When AgCu₃Ni₂AlSn in Pmm2 (2 + 2 superlattice) is calculated with r2SCAN, the mean interatomic distance between aluminum and its 12 nearest neighbouring atoms is 2.624 Å.